Simulation summary

CF2O adsorbed on Mo(110) | detailed balance with unit sticking on rev-vdW-DF2 (remark: this method missed its lab check on binding energies; some starts fell apart, so it may be short-lived) | log10(kd/s⁻¹) for desorption at 200 °C 1.8 | log10(kd/s⁻¹) for desorption at 300 °C 4.4 | log10(kd/s⁻¹) for desorption at 400 °C 6.1
CO adsorbed on Si-terminated C54-TiSi2(111) | detailed balance with unit sticking on rev-vdW-DF2 (remark: this method missed its lab check on binding energies) | log10(kd/s⁻¹) for desorption at 200 °C 2.3 | log10(kd/s⁻¹) for desorption at 300 °C 4.6 | log10(kd/s⁻¹) for desorption at 400 °C 6.2
AlH2(acac) adsorbed on Ru(0001), acac: acetylacetonate | detailed balance with unit sticking on rev-vdW-DF2 (remark: this method missed its lab check on binding energies) | log10(kd/s⁻¹) for desorption at 200 °C -18.0 | log10(kd/s⁻¹) for desorption at 300 °C -11.7 | log10(kd/s⁻¹) for desorption at 400 °C -7.3
CH3C(CH2)CH3 adsorbed on Mo/Si-terminated tetragonal MoSi2(110) | detailed balance with unit sticking on optB88-vdW//rev-vdW-DF2 (remark: the same calculation in rev-vdW-DF2 missed its lab check on binding energies) | log10(kd/s⁻¹) for desorption at 200 °C 7.2 | log10(kd/s⁻¹) for desorption at 300 °C 9.2 | log10(kd/s⁻¹) for desorption at 400 °C 10.5